Relaxed structures from a DFT study of interstitial H in amorphous In-Si-Zn oxide (In:Si:Zn = 3:1:2)

They can include metastable forms and reference structures, such as a clean host or a free molecule. Learned potentials proposed many of the starting structures, and made any amorphous part.

A periodic cell (HIn30O85Si10Zn20, charge +1), relaxed in HSE06:
146
Lattice="12.3342 0 0 0 12.3342 0 0 0 12.3342" pbc="T T T"
In 7.026 4.181 0.555
O 5.141 4.879 0.565
O 8.556 5.552 0.674
Zn 1.677 6.682 0.809
O 2.212 8.523 0.845
O 5.948 11.213 1.037
O 11.028 0.036 1.13
Zn 0.279 11.224 1.173
In 11.185 2.251 1.253
O 10.287 7.765 1.284
Zn 5.647 9.32 1.277
In 3.838 11.724 1.349
O 2.652 2.646 1.413
Zn 8.09 7.32 1.379
O 11.003 4.479 1.5
O 7.087 1.293 1.692
In 3.542 4.453 1.823
O 12.315 9.352 2.118
O 1.866 11.744 2.085
O 1.821 5.577 2.38
O 6.96 8.505 2.358
O 7.642 3.687 2.549
O 4.104 9.753 2.513
Zn 1.752 1.446 2.641
Si 11.183 8.248 2.559
O 9.574 1.912 2.654
Zn 9.233 4.907 2.672
O 8.452 11.215 2.738
Si 7.937 2.11 2.776
In 2.01 9.513 2.818
Zn 10.061 12.114 2.802
O 0.017 2.515 2.912
In 6.514 12.004 3.015
O 4.508 0.132 3.231
In 12.277 4.911 3.188
O 8.361 6.519 3.396
O 11.782 7.02 3.442
O 4.183 4.95 3.733
O 10.306 9.025 3.741
In 8.258 9.433 3.655
O 7.492 1.384 4.138
O 10.394 4.353 4.223
In 4.906 8.872 4.23
Zn 2.632 6.063 4.305
O 2.859 8.045 4.251
O 10.849 0.09 4.538
O 2.032 1.225 4.512
O 6.491 10.37 4.462
In 10.827 2.27 4.555
O 5.871 7.085 4.647
Si 7.472 6.822 4.707
O 1.575 10.675 4.673
In 3.355 12.038 4.921
O 0.999 4.812 5.004
Zn 0.444 12.306 5.221
In 5.379 4.788 5.387
O 8.216 8.111 5.428
In 11.025 8.108 5.516
O 7.517 5.478 5.646
In 1.841 3.01 5.689
O 3.929 3.105 5.83
O 4.125 10.19 5.805
O 12.323 2 5.913
Zn 7.839 1.689 6.016
In 2.208 9.119 5.991
O 5.006 0.622 6.083
In 9.457 4.832 6.056
Zn 9.887 11.739 6.116
O 0.592 7.892 6.2
O 9.488 2.715 6.257
O 6.379 2.974 6.258
In 6.154 11.262 6.312
O 2.885 5.731 6.405
Si 5.004 2.173 6.595
Zn 0.851 6.009 6.666
O 10.657 6.414 6.694
O 10.137 9.716 6.676
O 8.038 12.169 6.682
O 2.104 0.056 7.019
O 5.326 5.786 7.336
O 11.514 12.065 7.257
In 8.325 9.032 7.433
O 6.386 9.624 7.478
Si 3.757 6.186 7.671
O 3.484 7.81 7.724
O 1.635 2.949 7.8
In 0.3 1.379 7.877
O 1.644 9.927 7.879
O 4.746 2.232 8.18
Zn 9.461 2.901 8.238
O 9.014 4.856 8.214
Si 2.306 11.363 8.236
In 7.071 5.813 8.638
In 4.693 9.19 8.565
In 11.12 10.57 8.567
O 0.493 6.319 8.671
Zn 3.164 3.27 8.785
In 10.581 6.334 8.847
O 8.296 7.509 8.794
O 3.825 11.098 8.751
O 11.253 2.5 9.036
O 3.268 5.379 9.018
Zn 1.272 8.266 8.952
O 8.944 10.599 9.021
O 8.126 1.892 9.124
O 11.745 8.793 9.299
Zn 7.881 12.24 9.337
O 1.466 12.035 9.489
In 6.052 2.44 9.801
O 6.318 4.511 9.995
O 5.47 7.041 9.986
H 9.147 10.313 9.964
O 6.081 0.294 10.074
O 11.353 11.996 10.235
O 5.706 9.626 10.302
Si 11.651 3.205 10.444
O 11.179 4.76 10.411
In 1.224 5.476 10.415
O 2.561 8.384 10.452
O 3.949 3.109 10.56
Zn 4.482 11.571 10.589
O 10.1 7.072 10.729
Zn 8.631 8.28 10.715
O 0.907 3.318 10.773
Si 0.52 11.883 10.844
In 4.496 5.226 10.875
Zn 8.923 1.963 10.954
Si 5.783 8.204 11.069
O 8.501 0.118 11.349
O 9.793 9.746 11.341
In 11.567 8.665 11.407
O 10.697 2.495 11.594
O 7.175 2.553 11.684
O 0.476 10.46 11.673
O 1.025 0.72 11.825
In 2.656 2.051 11.777
O 2.671 5.491 11.882
O 0.16 6.801 11.901
O 7.153 7.999 11.884
Si 3.061 8.951 11.866
O 3.382 10.529 11.887
Zn 10.073 11.568 11.891
O 4.276 0.695 12.081
In 6.59 0.464 12.175
O 4.589 8.234 12.21
In 10.58 5.822 12.306

A periodic cell (HIn30O85Si10Zn20, charge +1), relaxed in r2SCAN:
146
Lattice="12.3342 0 0 0 12.3342 0 0 0 12.3342" pbc="T T T"
In 7.061 4.122 0.634
O 5.184 4.846 0.565
O 8.517 5.568 0.706
O 2.297 8.502 0.75
Zn 1.685 6.685 0.805
Zn 0.301 11.183 1.112
O 6.011 11.284 1.105
O 11.165 0.128 1.193
Zn 5.789 9.416 1.203
In 11.204 2.329 1.253
O 2.602 2.67 1.405
Zn 8.111 7.368 1.405
In 3.868 11.755 1.385
O 10.998 4.537 1.462
O 10.239 7.607 1.463
O 7.049 1.389 1.764
In 3.523 4.483 1.764
O 0.014 9.258 2.047
O 1.867 11.741 2.052
O 1.801 5.599 2.378
O 6.886 8.504 2.462
O 4.134 9.758 2.451
Zn 1.724 1.436 2.603
Si 11.198 8.217 2.623
O 9.59 1.899 2.666
O 7.667 3.727 2.668
Zn 9.267 4.957 2.65
Si 7.965 2.141 2.85
In 2.045 9.477 2.757
O 8.491 11.218 2.77
Zn 10.12 12.089 2.775
O 0.043 2.558 2.927
In 6.559 12.023 3.085
In 12.254 4.919 3.169
O 4.54 0.129 3.281
O 8.384 6.53 3.425
O 11.817 7.047 3.588
O 4.148 4.88 3.72
In 8.29 9.436 3.718
O 10.354 9.08 3.778
In 5.024 8.716 3.993
O 2.888 7.943 4.148
O 7.535 1.375 4.203
O 10.387 4.319 4.201
Zn 2.6 5.976 4.322
O 10.958 0.02 4.501
O 2.057 1.207 4.458
In 10.881 2.227 4.543
O 6.516 10.371 4.526
O 1.7 10.606 4.644
O 5.888 6.971 4.67
Si 7.502 6.767 4.75
In 3.389 12.031 4.947
O 0.938 4.741 4.995
Zn 0.535 12.29 5.17
In 5.416 4.69 5.324
O 8.216 8.078 5.466
In 10.917 8.079 5.586
In 1.868 2.972 5.684
O 7.543 5.413 5.683
O 4.179 9.936 5.712
O 3.974 3.012 5.807
O 0.038 1.912 5.918
In 2.256 8.951 5.911
Zn 10.004 11.645 6.048
O 5.06 0.533 6.109
Zn 7.917 1.666 6.077
In 9.498 4.74 6.062
O 9.58 2.624 6.261
O 6.422 2.899 6.335
O 0.538 7.891 6.343
O 2.743 5.653 6.405
H 4.827 9.603 6.392
In 6.378 11.316 6.395
Si 5.03 2.098 6.624
Zn 0.645 5.877 6.642
O 10.751 6.294 6.695
O 10.031 9.693 6.726
O 8.214 12.155 6.699
O 2.197 12.281 6.883
O 5.245 5.622 7.268
O 6.12 9.569 7.444
O 11.444 12.05 7.352
In 8.154 9.013 7.528
Si 3.707 6.127 7.598
O 3.582 7.758 7.552
O 1.666 2.885 7.802
O 1.813 9.826 7.821
In 0.249 1.365 7.92
O 4.714 2.125 8.2
O 8.986 4.681 8.168
Si 2.318 11.323 8.174
Zn 9.45 2.768 8.255
Zn 0.787 8.223 8.362
In 7.05 5.693 8.481
O 8.362 7.271 8.531
O 0.36 6.29 8.666
In 10.775 10.678 8.715
Zn 3.167 3.243 8.802
O 3.802 11.13 8.816
In 10.351 6.302 8.901
In 4.401 9.074 8.893
O 11.263 2.582 9.035
O 3.248 5.419 9.024
O 8.17 1.685 9.139
O 8.742 10.263 9.24
O 11.711 8.992 9.332
O 1.357 12.064 9.312
Zn 7.874 11.973 9.588
In 6.125 2.373 9.744
O 6.301 4.426 9.869
O 6.099 0.258 10.136
O 5.659 6.99 10.071
O 5.851 9.598 10.289
O 11.311 12.066 10.312
O 10.877 4.793 10.441
In 1.344 5.591 10.359
O 2.924 8.428 10.385
O 3.964 3.134 10.546
Si 11.575 3.324 10.453
Zn 4.474 11.645 10.61
O 10.065 7.322 10.73
O 0.822 3.531 10.784
Zn 8.877 8.914 10.846
Si 0.538 11.944 10.767
Zn 8.97 1.902 10.947
In 4.583 5.231 10.864
Si 6.014 8.204 11.093
In 11.8 8.722 11.406
O 8.513 0.08 11.479
O 10.71 2.477 11.588
O 0.68 10.544 11.601
O 1.066 0.824 11.676
O 7.23 2.561 11.664
In 2.674 2.115 11.767
O 2.758 5.532 11.902
O 0.205 6.796 11.86
O 7.394 8.193 11.931
Si 3.288 8.931 11.874
O 3.571 10.52 11.938
O 10.164 9.795 11.987
Zn 10.149 11.658 12.008
O 4.298 0.754 12.126
In 6.582 0.548 12.243
In 10.502 5.948 12.268
O 4.805 8.216 12.261

A periodic cell (HIn30O85Si10Zn20, charge +1), relaxed in HSE06:
146
Lattice="12.3342 0 0 0 12.3342 0 0 0 12.3342" pbc="T T T"
In 7.063 4.149 0.602
O 5.165 4.808 0.568
O 8.518 5.58 0.667
Zn 1.701 6.666 0.783
O 2.309 8.492 0.754
Zn 0.32 11.191 1.114
O 6.027 11.28 1.116
O 11.175 0.137 1.199
Zn 5.813 9.407 1.197
In 11.19 2.344 1.264
O 2.63 2.663 1.421
Zn 8.13 7.371 1.4
In 3.889 11.731 1.405
O 11.001 4.552 1.467
O 10.264 7.61 1.458
O 7.084 1.359 1.754
In 3.55 4.455 1.814
O 1.888 11.748 2.047
O 0.029 9.261 2.08
O 1.828 5.576 2.367
O 6.92 8.518 2.459
O 4.14 9.739 2.451
Zn 1.724 1.437 2.613
O 7.687 3.72 2.605
Zn 9.281 4.955 2.644
Si 11.217 8.205 2.628
O 9.601 1.906 2.68
Si 7.975 2.143 2.827
In 2.058 9.464 2.756
O 8.515 11.229 2.835
Zn 10.142 12.103 2.791
O 0.039 2.563 2.919
In 6.579 12.024 3.082
In 12.272 4.919 3.171
O 4.559 0.101 3.292
O 8.383 6.526 3.396
O 11.837 7.028 3.573
O 4.174 4.864 3.747
In 8.298 9.433 3.725
O 10.356 9.043 3.787
In 5.03 8.735 4.002
O 7.515 1.408 4.181
O 10.403 4.324 4.21
O 2.889 7.95 4.153
Zn 2.624 5.976 4.323
O 10.974 0.04 4.519
O 2.061 1.21 4.471
O 6.516 10.373 4.515
In 10.892 2.244 4.554
O 5.885 6.987 4.637
O 1.725 10.601 4.629
Si 7.492 6.768 4.711
In 3.39 12.029 4.94
O 0.956 4.728 4.998
Zn 0.547 12.295 5.186
In 5.428 4.676 5.347
O 8.205 8.065 5.449
O 7.532 5.396 5.611
In 10.903 8.083 5.599
In 1.859 2.959 5.705
O 4.185 9.926 5.712
O 3.956 3.013 5.84
O 0.031 1.917 5.932
In 2.256 8.958 5.899
Zn 7.917 1.686 6.044
In 9.475 4.759 6.049
O 5.046 0.53 6.117
Zn 10.002 11.654 6.057
O 9.571 2.654 6.255
O 6.402 2.893 6.324
O 0.529 7.903 6.328
O 2.751 5.682 6.406
H 4.834 9.616 6.394
In 6.386 11.329 6.364
Si 5.019 2.091 6.631
Zn 0.658 5.887 6.634
O 10.719 6.306 6.697
O 10.009 9.686 6.726
O 8.203 12.177 6.661
O 2.184 12.252 6.862
O 5.26 5.63 7.269
O 6.134 9.613 7.435
O 11.416 12.061 7.38
In 8.14 9.013 7.528
Si 3.721 6.131 7.601
O 3.611 7.757 7.571
O 1.66 2.844 7.811
O 1.84 9.808 7.811
In 0.207 1.379 7.934
O 4.729 2.118 8.209
Zn 9.42 2.791 8.25
O 8.945 4.701 8.15
Si 2.3 11.317 8.164
Zn 0.754 8.227 8.338
In 7.023 5.709 8.54
O 8.335 7.276 8.528
O 0.341 6.29 8.661
In 10.759 10.693 8.733
Zn 3.17 3.231 8.796
O 3.774 11.145 8.831
In 10.316 6.288 8.894
In 4.366 9.102 8.894
O 11.229 2.589 9.048
O 3.253 5.399 9.006
O 8.163 1.692 9.152
O 8.741 10.27 9.23
O 11.736 9.041 9.337
O 1.324 12.046 9.287
Zn 7.87 11.973 9.61
In 6.134 2.356 9.748
O 6.276 4.399 9.874
O 5.677 6.929 10.115
O 6.094 0.255 10.162
In 1.329 5.594 10.34
O 5.841 9.547 10.257
O 11.31 12.073 10.324
O 10.805 4.79 10.438
O 2.937 8.444 10.396
Si 11.538 3.342 10.459
O 3.938 3.11 10.552
Zn 4.452 11.66 10.62
O 10.078 7.327 10.706
O 0.773 3.572 10.777
Zn 8.88 8.911 10.847
Si 0.538 11.945 10.759
In 4.56 5.195 10.87
Zn 8.957 1.9 10.964
Si 6.008 8.178 11.091
In 11.805 8.727 11.39
O 8.511 0.078 11.492
O 1.096 0.829 11.637
O 10.697 2.492 11.607
O 0.679 10.556 11.604
O 7.215 2.561 11.675
In 2.705 2.089 11.8
O 0.199 6.806 11.848
O 2.746 5.548 11.851
O 7.386 8.208 11.925
Si 3.302 8.927 11.885
O 10.179 9.793 11.972
O 3.593 10.511 11.957
Zn 10.155 11.658 12.016
O 4.307 0.736 12.156
In 6.583 0.542 12.251
In 10.507 5.962 12.26
O 4.813 8.209 12.265

A periodic cell (HIn30O85Si10Zn20, charge +1), relaxed in r2SCAN:
146
Lattice="12.3342 0 0 0 12.3342 0 0 0 12.3342" pbc="T T T"
In 7.06 4.082 0.648
O 5.195 4.841 0.554
O 8.503 5.546 0.69
O 2.289 8.506 0.695
Zn 1.729 6.675 0.804
Zn 0.286 11.203 1.122
O 6.015 11.274 1.104
O 11.15 0.136 1.21
In 11.197 2.328 1.246
Zn 5.769 9.403 1.218
In 3.862 11.765 1.349
O 2.642 2.686 1.431
Zn 8.056 7.349 1.382
O 10.998 4.543 1.466
O 10.191 7.585 1.479
O 7.049 1.415 1.744
In 3.583 4.482 1.81
O 0 9.227 1.995
O 1.861 11.762 2.043
O 1.87 5.609 2.403
O 4.078 9.788 2.392
O 6.834 8.473 2.497
Zn 1.713 1.443 2.591
Zn 9.268 4.943 2.637
Si 11.182 8.207 2.605
O 9.578 1.913 2.666
O 7.647 3.731 2.692
In 2.006 9.483 2.735
O 8.471 11.227 2.724
Zn 10.104 12.088 2.789
Si 7.955 2.143 2.856
O 0.029 2.561 2.923
In 6.543 12.044 3.092
O 4.527 0.166 3.235
In 12.271 4.914 3.161
O 8.262 6.484 3.362
O 11.818 7.039 3.565
O 4.294 4.971 3.743
In 8.293 9.445 3.674
O 10.359 9.083 3.761
In 4.95 8.959 4.063
O 7.514 1.378 4.205
O 10.373 4.328 4.206
O 2.935 7.99 4.17
Zn 2.658 6.009 4.338
O 10.873 0.017 4.545
O 2.018 1.209 4.454
In 10.836 2.221 4.547
O 6.543 10.365 4.498
O 1.556 10.606 4.601
Si 7.593 6.777 4.77
O 5.937 7.206 4.889
In 3.343 12.026 4.89
O 0.95 4.739 4.972
Zn 0.474 12.28 5.157
In 5.478 4.463 5.329
O 8.366 8.041 5.447
O 7.525 5.402 5.648
In 10.954 8.088 5.585
In 1.838 2.965 5.685
O 4.13 10.177 5.673
O 3.964 2.955 5.814
H 5.654 7.049 5.824
O 12.333 1.925 5.916
In 2.286 9.058 5.913
O 5.031 0.494 6.092
Zn 7.862 1.476 6.119
In 9.505 4.708 6.081
Zn 9.901 11.643 6.107
O 9.483 2.572 6.234
O 0.586 7.906 6.327
O 6.403 2.809 6.399
O 2.756 5.609 6.37
In 6.058 11.066 6.435
Zn 0.65 5.892 6.612
Si 4.987 2.011 6.659
O 10.792 6.268 6.675
O 8.012 11.946 6.707
O 10.107 9.688 6.758
O 2.113 12.332 6.908
O 5.286 5.763 7.129
O 11.345 12.109 7.393
Si 3.709 6.133 7.546
O 3.528 7.756 7.509
O 6.204 9.326 7.485
In 8.246 9.068 7.568
O 1.645 2.91 7.797
O 1.792 9.87 7.827
In 0.26 1.355 7.912
O 4.651 2.058 8.225
Zn 9.457 2.747 8.229
O 8.996 4.671 8.16
Si 2.333 11.354 8.173
Zn 0.848 8.221 8.362
In 7.077 5.74 8.506
O 8.436 7.263 8.485
O 0.39 6.291 8.659
O 3.853 11.139 8.734
Zn 3.144 3.247 8.81
In 4.454 9.065 8.796
In 10.852 10.67 8.75
In 10.388 6.309 8.893
O 11.263 2.584 9.027
O 3.313 5.406 8.97
O 8.169 1.671 9.109
O 8.815 10.268 9.293
O 11.78 8.981 9.367
O 1.42 12.079 9.363
Zn 7.897 11.973 9.538
In 6.114 2.348 9.721
O 6.25 4.407 9.763
O 6.123 0.239 10.12
O 5.723 6.986 10.071
O 2.962 8.437 10.327
O 5.837 9.616 10.276
O 11.357 12.077 10.337
Si 11.573 3.328 10.443
O 10.885 4.802 10.432
In 1.337 5.589 10.359
O 3.959 3.148 10.544
Zn 4.515 11.6 10.569
O 10.084 7.332 10.733
O 0.819 3.531 10.781
In 4.596 5.235 10.843
Si 0.581 11.961 10.801
Zn 8.968 1.904 10.921
Zn 8.922 8.934 10.893
Si 6.024 8.229 11.082
In 11.855 8.724 11.443
O 8.53 0.086 11.463
O 10.699 2.491 11.581
O 7.219 2.564 11.627
O 0.713 10.559 11.63
O 1.083 0.845 11.723
In 2.704 2.122 11.786
Si 3.293 8.937 11.825
O 2.774 5.555 11.861
O 0.211 6.777 11.891
O 7.397 8.231 11.936
O 3.569 10.529 11.896
O 10.218 9.797 12.035
Zn 10.159 11.662 12
O 4.323 0.756 12.1
In 6.6 0.526 12.231
O 4.807 8.221 12.238
In 10.495 5.953 12.265

A periodic cell (HIn30O85Si10Zn20, charge +1), relaxed in HSE06:
146
Lattice="12.3342 0 0 0 12.3342 0 0 0 12.3342" pbc="T T T"
In 7.062 4.122 0.609
O 5.174 4.817 0.551
O 8.511 5.562 0.653
O 2.302 8.499 0.7
Zn 1.745 6.66 0.782
Zn 0.308 11.212 1.125
O 6.033 11.265 1.118
O 11.163 0.145 1.216
Zn 5.789 9.39 1.223
In 11.186 2.34 1.255
O 2.674 2.68 1.443
Zn 8.082 7.357 1.374
In 3.886 11.741 1.372
O 11.004 4.555 1.468
O 10.218 7.587 1.474
O 7.086 1.374 1.736
In 3.61 4.456 1.851
O 0.015 9.232 2.032
O 1.885 11.77 2.04
O 1.895 5.585 2.389
O 4.087 9.768 2.4
O 6.874 8.475 2.496
Zn 1.72 1.446 2.602
O 7.668 3.72 2.619
Zn 9.284 4.937 2.626
Si 11.204 8.191 2.612
O 9.592 1.915 2.679
In 2.02 9.473 2.737
Si 7.967 2.143 2.829
O 8.496 11.23 2.789
Zn 10.126 12.101 2.804
O 0.03 2.566 2.913
In 6.567 12.042 3.09
O 4.55 0.135 3.249
In 12.288 4.908 3.16
O 8.269 6.47 3.345
O 11.843 7.015 3.547
In 8.3 9.437 3.685
O 4.314 4.95 3.761
O 10.361 9.038 3.773
In 4.945 8.973 4.08
O 7.495 1.414 4.182
O 10.386 4.324 4.212
O 2.937 7.997 4.177
Zn 2.674 6.009 4.332
O 2.033 1.212 4.466
O 6.54 10.358 4.486
O 10.896 0.032 4.559
In 10.849 2.231 4.556
O 1.583 10.602 4.588
Si 7.58 6.772 4.737
O 5.929 7.209 4.865
In 3.35 12.021 4.888
O 0.965 4.722 4.972
Zn 0.495 12.283 5.169
In 5.475 4.45 5.353
O 8.345 8.029 5.43
O 7.51 5.39 5.599
In 10.935 8.088 5.599
In 1.832 2.951 5.703
O 4.133 10.18 5.673
O 3.951 2.96 5.848
H 5.652 7.037 5.794
O 12.332 1.925 5.924
In 2.285 9.062 5.904
O 5.013 0.493 6.111
Zn 7.862 1.497 6.084
In 9.483 4.72 6.062
Zn 9.904 11.644 6.111
O 9.482 2.594 6.227
O 0.571 7.917 6.311
O 6.388 2.802 6.393
O 2.757 5.644 6.365
In 6.077 11.084 6.404
Zn 0.653 5.902 6.598
Si 4.979 2.007 6.673
O 10.763 6.273 6.672
O 8.009 11.969 6.659
O 10.082 9.678 6.763
O 2.087 12.304 6.892
O 5.295 5.765 7.121
O 11.313 12.121 7.424
Si 3.72 6.141 7.54
O 3.564 7.762 7.513
O 6.214 9.388 7.499
In 8.233 9.063 7.579
O 1.643 2.872 7.803
O 1.813 9.849 7.815
In 0.226 1.365 7.921
O 8.961 4.682 8.136
O 4.667 2.059 8.24
Zn 9.432 2.76 8.222
Si 2.31 11.345 8.166
Zn 0.799 8.229 8.333
In 7.054 5.742 8.537
O 8.408 7.258 8.481
O 0.36 6.295 8.654
Zn 3.147 3.245 8.805
In 4.437 9.097 8.791
In 10.828 10.693 8.774
O 3.819 11.153 8.755
O 3.319 5.393 8.946
In 10.351 6.288 8.884
O 11.234 2.588 9.037
O 8.163 1.679 9.128
O 8.808 10.275 9.288
O 1.376 12.06 9.337
O 11.797 9.038 9.373
Zn 7.891 11.977 9.57
In 6.124 2.341 9.73
O 6.23 4.391 9.765
O 6.115 0.242 10.147
O 5.733 6.945 10.105
In 1.315 5.599 10.341
O 2.985 8.457 10.335
O 5.824 9.584 10.263
Si 11.538 3.344 10.446
O 10.809 4.796 10.429
O 11.351 12.087 10.357
O 3.936 3.135 10.554
Zn 4.5 11.604 10.581
O 10.098 7.337 10.706
O 0.771 3.577 10.77
In 4.573 5.215 10.84
Si 0.578 11.964 10.796
Zn 8.955 1.904 10.943
Zn 8.924 8.928 10.895
Si 6.015 8.211 11.081
In 11.855 8.732 11.426
O 8.526 0.085 11.481
O 10.691 2.502 11.598
O 7.204 2.568 11.642
O 0.709 10.571 11.633
O 1.114 0.853 11.685
In 2.744 2.094 11.818
O 2.761 5.582 11.803
Si 3.308 8.935 11.835
O 0.203 6.791 11.879
O 7.391 8.24 11.928
O 3.588 10.522 11.922
O 10.227 9.795 12.022
Zn 10.163 11.662 12.015
O 4.338 0.738 12.134
In 6.597 0.52 12.241
O 4.815 8.214 12.248
In 10.503 5.967 12.256

A periodic cell (HIn30O85Si10Zn20, charge -1), relaxed in r2SCAN:
146
Lattice="12.3342 0 0 0 12.3342 0 0 0 12.3342" pbc="T T T"
O 4.932 3.939 0.633
In 6.954 4.322 0.6
O 2.394 8.502 0.721
O 8.613 5.589 0.784
Zn 1.765 6.688 0.798
O 5.987 11.361 1.13
O 11.099 0.11 1.162
In 11.222 2.309 1.23
Zn 0.217 11.141 1.151
Zn 5.917 9.479 1.256
O 11.096 4.505 1.419
Zn 8.273 7.445 1.401
In 3.85 11.73 1.412
O 2.271 2.688 1.462
O 10.331 7.6 1.455
O 7.004 1.444 1.754
In 3.441 4.321 1.942
O 0.062 9.231 2.061
O 1.82 11.68 2.061
O 1.812 5.633 2.405
O 7.08 8.551 2.412
O 4.166 9.748 2.495
Zn 1.623 1.318 2.634
O 9.537 1.962 2.611
O 7.607 3.814 2.63
Zn 9.246 4.965 2.648
Si 11.227 8.222 2.65
Zn 10.041 12.16 2.743
Si 7.915 2.235 2.803
In 2.072 9.488 2.789
O 8.418 11.305 2.801
O 12.301 2.49 2.972
In 12.249 4.905 3.154
In 6.498 12.113 3.174
O 4.469 0.193 3.261
O 8.439 6.516 3.525
O 11.825 7.049 3.624
O 4.129 4.944 3.79
O 10.361 9.096 3.771
In 8.283 9.544 3.791
O 7.469 1.507 4.163
O 10.361 4.323 4.18
O 2.871 8.003 4.237
In 4.96 8.887 4.236
Zn 2.573 6.046 4.367
O 10.934 0.028 4.451
O 2.043 1.191 4.488
In 10.819 2.219 4.544
O 5.896 7.068 4.621
O 6.472 10.403 4.569
O 1.572 10.632 4.659
Si 7.496 6.847 4.776
O 0.925 4.734 4.959
In 3.385 12.023 4.984
Zn 0.482 12.282 5.115
In 5.414 4.72 5.361
O 8.228 8.149 5.483
In 10.95 8.066 5.583
In 1.844 2.977 5.668
O 3.961 3.047 5.815
O 7.497 5.524 5.788
O 4.118 10.177 5.795
O 0.003 1.911 5.907
O 5.102 0.586 5.983
In 9.45 4.739 6.035
In 2.269 9.082 5.983
Zn 10.005 11.612 6.011
Zn 7.861 1.52 6.051
O 9.495 2.608 6.215
O 6.432 2.929 6.332
O 2.664 5.595 6.439
O 0.567 7.908 6.353
O 8.177 11.975 6.359
Si 5.041 2.098 6.573
Zn 0.61 5.881 6.623
In 6.137 11.149 6.584
O 10.787 6.242 6.655
O 10.112 9.651 6.76
O 2.237 0.024 7.023
O 5.169 5.735 7.229
O 11.454 12.038 7.329
O 6.166 9.272 7.549
Si 3.614 6.124 7.619
O 3.379 7.741 7.607
In 8.213 9.025 7.554
O 1.613 2.934 7.775
In 0.296 1.326 7.889
O 1.714 9.903 7.87
O 8.983 4.65 8.147
O 4.718 2.076 8.153
Zn 9.456 2.739 8.203
Si 2.353 11.327 8.258
H 6.518 11.801 8.255
In 7.04 5.758 8.36
Zn 0.818 8.206 8.365
O 8.473 7.226 8.469
Zn 3.167 3.193 8.714
O 0.339 6.275 8.676
In 10.811 10.652 8.697
In 4.524 8.945 8.849
In 10.372 6.266 8.89
O 3.833 11.032 8.902
O 11.264 2.54 9.011
O 8.146 1.687 9.092
O 3.234 5.393 9.053
O 8.775 10.258 9.268
O 11.751 8.981 9.363
O 1.447 12.093 9.437
Zn 7.713 11.995 9.482
O 6.116 4.473 9.635
In 6.154 2.405 9.666
O 5.833 7.547 9.804
O 5.968 0.367 10.298
In 1.356 5.566 10.342
O 11.32 12.036 10.295
Si 11.556 3.286 10.43
O 10.868 4.76 10.423
O 3.033 8.454 10.361
O 3.851 2.99 10.469
Zn 4.238 11.913 10.63
O 10.095 7.303 10.741
O 0.799 3.509 10.777
Zn 8.934 8.93 10.816
Si 0.525 11.948 10.824
Zn 8.915 1.927 10.935
In 4.532 4.931 10.999
O 8.432 0.094 11.407
Si 6.134 7.573 11.393
In 11.816 8.713 11.429
O 10.686 2.451 11.566
O 7.241 2.717 11.607
O 0.68 10.544 11.645
O 0.961 0.846 11.755
In 2.557 2.183 11.839
Si 3.369 8.978 11.844
O 2.744 5.487 11.901
O 0.254 6.792 11.861
O 7.462 8.328 11.91
O 3.585 10.573 11.906
Zn 10.067 11.668 11.94
O 6.067 6.072 11.954
O 10.192 9.803 12.026
O 4.127 0.813 12.217
O 4.93 8.412 12.186
In 6.521 0.674 12.279
In 10.558 5.921 12.262
